Simulation summary

the gas-phase abstraction Rh(acac)(cod) + H → Rh(CH3C(O)CHC(CH2)O)(cod) + H2, acac: acetylacetonate, cod: 1,5-cyclooctadiene by ωB97X-D3(BJ) → charge on Rh in the first product from Hirshfeld population analysis 0.34 e, d(H–H) of the new bond in the second product 0.76 Å, MBO(H–H) for the new bond in product 2 1.00